Simulation summary

HSE06 ΔSCF on r²SCAN+rVV10 geometries predicts that a C atom (in C6H10; bonded to 2 H and 2 C; one of 2 alike) of reacted 3-hexyne (turned into C7H13 (with CH3 from the slab, on Si)) on a-SiO$_2$ terminated by OSi(CH3)3 (2.1 nm⁻²) and OH (2.1 nm⁻²) (adsorbate coverage of 0.69 per nm²) (remark: not checked against measurements; one small patch, and a learned potential made the glass; the surface is metastable, as it has a lower form; other products may be lower) has a core-level C 1s binding-energy shift (relative to C bonded to 2 H and 2 C in gaseous hexyne) of -1.69 eV.